Within DFT (PBEsol), monoclinic BaSeP₂O₈ (space group C2/m) is found to have a formation energy per atom of -2.08 eV atom⁻¹.
Ca2AlGaSn2H2 (space group P3m1) was studied in MACE-MPA-0 (machine-learned potential), where its formation energy per atom equals -0.40 eV atom⁻¹.
weberite-type La₃NbO₇ (space group Pnma) was studied in vdW-DF (remark: doubtful: it includes the strain energy of another functional's geometry), where its formation energy per atom equals -3.55 eV atom⁻¹.
rhombohedral Ta₃Al₂S₆ (space group R32) was studied in DFT (PBEsol), where its formation energy per atom equals -0.94 eV atom⁻¹.
Within PET-OMat-S (machine-learned potential), tetragonal Mn₄Pd₄Pt₅ (space group I4/m) is found to have a formation energy per atom of -0.31 eV atom⁻¹.
Within MACE-MPA-0 (machine-learned potential), tetragonal IrCoGa₂ (space group P4/mmm) is found to have a formation energy per atom of -0.34 eV atom⁻¹.
rhombohedral BiZnPTe (space group R3̄m) was studied in MACE-MPA-0 (machine-learned potential) (remark: doubtful: it includes the strain energy of another functional's geometry), where its formation energy per atom equals -0.14 eV atom⁻¹.
Within HSE06 hybrid DFT, rhombohedral HgCd₄SSe₄ (space group R3m) is found to have a formation energy per atom of -0.66 eV atom⁻¹.
Within HSE06 hybrid DFT, LiGe6 (space group Cmcm) is found to have a formation energy per atom of 0.08 eV atom⁻¹.
orthorhombic CsRbNa₄As₂ (space group Pmm2) was studied in DFT (PBEsol), where its formation energy per atom equals -0.36 eV atom⁻¹.
trigonal Pb₃TaTi₂O₉ (space group P3̄m1) was studied in r2SCAN meta-GGA, where its formation energy per atom equals -2.50 eV atom⁻¹.
monoclinic Pb₂HgO₂Cl₂ (space group C2/m) was studied in HSE06 hybrid DFT, where its formation energy per atom equals -1.01 eV atom⁻¹.
Within DFT (PBEsol), trigonal GaAlP₂ (space group P3m1) is found to have a formation energy per atom of -0.48 eV atom⁻¹.
trigonal Hf₃S₅Te (space group P3m1) was studied in HSE06 hybrid DFT (remark: doubtful: it includes the strain energy of another functional's geometry), where its formation energy per atom equals -1.60 eV atom⁻¹.
SnSi3Se8 (space group C2) was studied in DFT (PBEsol), where its formation energy per atom equals -0.37 eV atom⁻¹.
monoclinic C₁₈H₁₉F₂FeN₆O₃S₂ (space group Cc) was studied in optPBE-vdW (remark: doubtful), where its formation energy per atom equals -0.27 eV atom⁻¹.
Within DFT (PBEsol), MnAu9Cu2 (space group P4/mmm) is found to have a formation energy per atom of -0.02 eV atom⁻¹.
Within HSE06 hybrid DFT, monoclinic Ti₃Cu₂Al₄ (space group C2/m) (remark: doubtful: it includes the strain energy of another functional's geometry) is found to have a formation energy per atom of -0.37 eV atom⁻¹.
tetragonal Gd₂InO₂ (space group I4/mmm) was studied in DFT (PBEsol), where its formation energy per atom equals -2.49 eV atom⁻¹.
Within r2SCAN meta-GGA, tetragonal PdAu₆Sn (space group I4/mmm) is found to have a formation energy per atom of -0.10 eV atom⁻¹.
Within DFT-LDA, Fe2MnNi5 (space group Pmmm) (remark: doubtful: it includes the strain energy of another functional's geometry) is found to have a formation energy per atom of 0.02 eV atom⁻¹.
GaAl5SbAs5 (space group Pmm2) was studied in HSE06 hybrid DFT, where its formation energy per atom equals -0.54 eV atom⁻¹.
monoclinic Cd₂Pb₂Sb₃P (space group C2) was studied in DFT-LDA (remark: doubtful: it includes the strain energy of another functional's geometry), where its formation energy per atom equals 0.10 eV atom⁻¹.
TiNi3 (space group P63/mmc) was studied in r2SCAN meta-GGA, where its formation energy per atom equals -0.46 eV atom⁻¹. In the lab, TiNi3 (DO24, P63/mmc) shows a formation enthalpy of -140 kJ/mol.
Within SCAN, YbH4As2 (space group I41/amd) (remark: doubtful: it includes the strain energy of another functional's geometry) is found to have a formation energy per atom of -0.26 eV atom⁻¹.
monoclinic Al₃RhCo₄Ir₄ (space group P2/m) was studied in PET-OMat-S (machine-learned potential), where its formation energy per atom equals -0.32 eV atom⁻¹.
Within HSE06 hybrid DFT, Cs3Rb2AuBiSb (space group R3m) is found to have a formation energy per atom of -0.49 eV atom⁻¹.
Within MACE-MPA-0 (machine-learned potential), La4GePTe2 (space group Imma) (Imma order with 46% unlike pairs) is found to have a formation energy per atom of -1.50 eV atom⁻¹.
Within DFT (PBEsol), alpha-cristobalite GeO₂ is found to have a formation energy per atom of -1.70 eV atom⁻¹. In the lab, GeO2 (amorphous) shows a formation enthalpy of -540 kJ/mol, or -1.87 eV/atom.
Within HSE06 hybrid DFT, hexagonal Mn₄NiC₂As (space group P6̄m2) (remark: doubtful) is found to have a formation energy per atom of 0.24 eV atom⁻¹.
Within PET-OMat-S (machine-learned potential), Ga4AsSb3 (space group I-42m) is found to have a formation energy per atom of -0.18 eV atom⁻¹.
tetragonal Rb₂CdGeTe₄ (space group I4̄2m) was studied in WC (remark: doubtful: it includes the strain energy of another functional's geometry), where its formation energy per atom equals -0.55 eV atom⁻¹.